YScInN3 (P3m1), under +4.5% shear between [11-20] and [1-100] / GW (G0W0 from PBE) / calculated lowest direct bandgap 2.637 eV
Sn3S5Se (P3m1), -1.5% biaxial strain parallel to (0001) / HSE06@PBE / calculated bandgap 1.31 eV
TaSiC2 (P3m1), ordering with P3m1 symmetry, 12% of pairs unlike / r2SCAN meta-GGA / calculated bandgap 0.00 eV
anatase hafnium dioxide / r2SCAN meta-GGA / calculated lowest direct bandgap 4.833 eV [experiment: HfO2 (phase not stated): smallest direct gap 5.9 eV]